Calculated properties

SiO2 layer on Si(110), Si dangling bond (backed by three Si, a centre of the Pb family) near the interface, 0.9 Å into the Si from interface 1, total charge 0, reaction: Si• + NH3 → Si-NH2 + H; HSE06 (remark: one path at one site in one model; the released atom ends up bonded, not free; an end point may not be fully relaxed; more than one step, with one saddle converged; the path dips below its start; not checked against measurements); forward reaction barrier: 0.80 eV
reaction in water in which HO2⁻ oxidizes the Si-H bond of Si(GeH3)(OH)2-H (a molecular model of SiGe), 3 further explicit waters, etchant at 1 mol/L, multistep oxidation; r2SCAN-D4/SMD//B3LYP-D4 (remark: this method missed its lab check); Δ‡G at 25 °C (greatest increase from the reactants or any preceding local minimum): 32.5 kJ/mol; log10 k (Eyring, per bond, k in s⁻¹, 25 °C, 1 M etchant): 7.1
Cd_B defect in a freestanding h-BN monolayer; r2SCAN+rVV10 (remark: depends on the cell's size; a lower bound, as the guest's own compounds aren't counted; not checked against measurements); neutral defect formation energy under B-rich conditions, with μ_Cd referenced to hcp Cd: 8.45 eV; neutral defect formation energy under N-rich conditions, with μ_Cd referenced to hcp Cd: 5.76 eV
wurtzite-structure (B4) CoO(0001) with 5.7 bridging OH per nm², standing in for the native oxide of cobalt, (cyclopentadienyl)trimethoxohafnium adsorbed, 1.40 nm² cell, gas at 10 Pa; transition-state theory on HSE06-D3(BJ)//r2SCAN+rVV10 (remark: not checked against measurements; includes a rearrangement of the surface); log10(θ) at adsorption-desorption equilibrium for the intact molecule, 250 °C, reactions ignored: -0.9
Si2N2O on Si(001), Si dangling bond (backed by three Si, a centre of the Pb family) near the interface, 0.8 Å into the Si from interface 1, total charge 0, reaction: Si-H + H′2 → Si-H′ + HH′; RPBE (remark: one path at one site in one model; the same calculation in HSE06 missed its lab check); EIS − [E(neutral passivated site) + E(H2, gas)]: 0.91 eV; transition-state energy ETS referenced to the isolated neutral passivated dangling bond and H2(g): 3.19 eV; final-state energy minus the summed energies of the separate neutral passivated site and gas-phase H2 molecule: 0.87 eV
ligand-exchange pathway from Ir(CH2CHCH2)(CO)3 + Si2H6 to IrH(CO)3 + CH2CHCH2SiH2SiH3 in the gas phase; PBE0-D3(BJ)//ωB97X-D3(BJ) (remark: not checked against measurements; part of the path wasn't followed, so the barrier may be higher; one step's saddle wasn't found in DFT); TS enthalpy at 298 K relative to separated reactants (singlet pathway, step 2 of 2): 86.3 kJ/mol
single N_Al defect 1.1 Å beneath the Al-terminated Al3Ta(110) surface, N relaxes off the site; BEEF-vdW on rescaled rev-vdW-DF2 geometries (remark: the same calculation in rev-vdW-DF2 missed its lab check on pure metals; metastable, as a structure with a displaced host atom lies lower); substitutional incorporation energy (N source: gaseous NH3 minus 3/2 H2, Al sink: crystalline Al): 2.52 eV; segregation energy E_seg with respect to the same type of site at a depth of 4.0 Å (negative if this site is favoured): 0.45 eV
clean Si-Co-Si trilayer-terminated CoSi2(111) with adsorbed N2H4, coverage 0.91 per nm², intact; rev-vdW-DF2; shortest adsorbate–surface N–Si distance: 1.96 angstrom
a 3-atom W cluster on Pt(111), lowest flat-lying form; r2SCAN+rVV10 (remark: the program warned about an electronic state); smallest W-W separation within the cluster: 2.47 angstrom; min. distance to a surface platinum atom: 2.54 angstrom; overall charge state of the cluster from Bader charge analysis: 1.98 e; cluster-projected net spin moment, Hirshfeld scheme: 0.0 μB; adhesion energy relative to the free cluster frozen in its supported geometry (positive = bound): 12.94 eV
HfCl4 adsorbate on non-crystalline InGaZnO4 with an areal density of 6.9 OH groups per nm², coverage 0.86 per nm², intact; ωB97M-V//r2SCAN+rVV10 (remark: not checked against measurements; one small patch, and a learned potential made the glass; the surface is metastable, as it has a lower form; a bond of the surface opens); adsorption energy E_ads (negative = exothermic): -3.12 eV
clean Mo(110), MoO2Cl2 adsorbed on a full inhibitor layer of butylamine (bound by BuNH2 → C4H10N* + ½ H2; 5.9 per nm²), 1.54 nm² cell; transition-state theory on r2SCAN+rVV10 (remark: not checked against measurements; it binds more strongly between the inhibitors; the adsorbed precursor is ionized, so this holds only at about one per cell; with estimated vibrations); Arrhenius parameter Ea of molecular desorption at 400 °C: 0.59 eV; log₁₀ of the Arrhenius prefactor for desorption of the intact molecule, in s⁻¹, at 400 °C: 16.4; log10 of the rate coefficient for molecular desorption in s⁻¹ at 250 °C: 10.8; log10 of the rate coefficient for molecular desorption in s⁻¹ at 400 °C: 12.0; log10 of the rate coefficient for molecular desorption in s⁻¹ at 550 °C: 12.8
Al3Zr (space group Pm-3m), interstitial Al, Al-Al dumbbell on Al's site, oriented about ⟨001⟩; RPBE + dilute-defect thermodynamics (remark: not checked against measurements); E_f^eff (300 °C, stoichiometric): 3.21 eV; Arrhenius formation energy at 300 °C in Al-rich material (0.2 at.% excess Al): 3.01 eV; Arrhenius formation energy at 300 °C in Zr-rich material (0.2 at.% excess Zr): 3.40 eV
ScN (space group Fm-3m), coherent twin boundary through the anions on (111), repeated every 28 Å; HSE06 on r2SCAN geometries (remark: not checked against measurements; a shift away from the gap comes only from the repetition); calculated band gap reduction: 0.055 eV; valence band edge shift with respect to the perfect crystal: 0.146 eV; conduction band minimum relative to that of the pristine bulk: 0.091 eV
polar orthorhombic (Pca21) ZrO2 with Al on 6.25% of the cation sites and compensating vacancies on 1.56% of the O sites, (001) film at -1% biaxial strain, one quasi-random Zr30Al2O63 cell; r2SCAN+rVV10; effective coordination number of Al: 5.0; average first-shell bond length of Al: 1.900 angstrom; effective coordination number of Zr: 6.6; average first-shell bond length of Zr: 2.132 angstrom; effective coordination number of O: 3.3; average first-shell bond length of O: 2.114 angstrom
gas-phase dissociative electron attachment e⁻ + BEt3 → BEt2⁻ + C2H5; ωB97M-V//ωB97X-D3(BJ) (remark: not checked against measurements); thermodynamic threshold (T = 0 K): 4.04 eV
bond cleavage in adsorbed SiHCl2 yielding SiCl2* + H* on the Mo/Si termination of tetragonal MoSi2(110); RPBE//rev-vdW-DF2; energy barrier for the surface reaction from the adsorbed initial state: 0.10 eV
gas-phase reaction Sc(tBu)Cl2 → ScCl2 + tBu; a collision-limit estimate on PBE0-D3(BJ) (remark: not checked against measurements); upper-bound log10 k(p→∞) at 200 °C, with k in s⁻¹: -7.3; upper-bound log10 k(p→∞) at 300 °C, with k in s⁻¹: -2.7; upper-bound log10 k(p→∞) at 400 °C, with k in s⁻¹: 0.6
B interstitial impurity inside a free-standing trigonal-prismatic (2H) MoSe2 monolayer; HSE06 (remark: such values missed their lab check); (+1/0) charge transition level above the VBM: 0.69 eV; donor ionization energy (+1/0): 1.28 eV; (+1/0) transition level referenced to vacuum: -5.03 eV; acceptor ionization energy (0/-1): 1.28 eV; (0/-1) charge transition level below the CBM: 0.70 eV; (0/-1) transition level referenced to vacuum: -4.45 eV
amorphous SiO2 with a methylated surface, used as a model of SiOCH, having 2.8 Si-CH3 and 1.4 OH per square nanometer, RuO4 adsorbed on a full inhibitor layer of bis(dimethylamino)dimethylsilane (bound by SiMe2(NMe2)2 + H* → SiC4H12N* + C2H7N; 0.7 per nm²), 1.45 nm² cell; transition-state theory on r2SCAN+rVV10 (remark: not checked against measurements; one patch of a glass that a learned potential made; the slab may have a lower form; with estimated vibrations); Arrhenius parameter Ea of molecular desorption at 250 °C: 0.45 eV; log₁₀ of the Arrhenius prefactor for desorption of the intact molecule, in s⁻¹, at 250 °C: 15.4; log10 of the rate coefficient for molecular desorption in s⁻¹ at 150 °C: 10.0; log10 of the rate coefficient for molecular desorption in s⁻¹ at 250 °C: 11.1; log10 of the rate coefficient for molecular desorption in s⁻¹ at 350 °C: 11.8
bare Si(001) slab with the (2×1) reconstruction, band of the As-H stretch of AsH2 bonded to Si (the higher in wavenumber of 2 such; one mode per cell) at the reacting site after the step AsH3(g) → AsH2* + H* (at the two atoms of one dimer (bare Si and bare Ge)), 2.4 nm² cell; rev-vdW-DF2 (remark: the product may have lower forms); avg. bond length (stretching bonds): 1.540 angstrom
a-InGaZnO (In:Ga:Zn = 2:1:2), O atom (bonded to 3 In and 1 Zn; 2.68 Å from the defect) at an O vacancy holding two H (charge 0; as two H on metals; the missing O was bonded to 3 In and 1 Ga; nearest metals Ga at 1.9 Å, In at 2.3 Å, In at 2.6 Å, In at 2.6 Å and Ga at 3.3 Å); LAK on r2SCAN geometries (remark: such values missed their lab check; a learned potential made the glass); electric quadrupole coupling constant C_Q of the O-17 nucleus: -1.69 MHz
DyAlO3 crystallized in a perovskite lattice, stress-free, space group Pnma, pseudocubic axes a ≤ b ≤ c; PBEsol on r2SCAN+rVV10 geometries (remark: not checked against measurements); mean Born effective charge Z*aa of O: -2.23 e; average Born effective charge of O along the b axis: -2.31 e; mean Born effective charge Z*cc of O: -2.31 e
rock-salt NbC (space group Fm-3m); r2SCAN; lattice parameter along the a axis: 4.482 angstrom; vs experiment: a = 4.477 Å (rock salt)
CaPdCd2 (space group Pnma), r2SCAN structure, axes c < a < b; HSE06; G/A (ballistic) across (111): 0.462 ×10¹⁵ S/m²